Computed values

compound & symmetry & functional & volume per atom [Å³/atom] \\
\hline
Zr3CuS & Cmcm & r2SCAN meta-GGA & 19.2 \\